DFT results

Compound  Space group  Case  Theory  Energy relative to the unstrained cell [meV/atom]  Mean in-plane stress, positive in tension [GPa]
ordered Si₁.₅Sn₀.₅C  P3m1, #156  +2.4% biaxial strain in the (0001) plane, other dimensions held  DFT-r2SCAN  14.62  5.926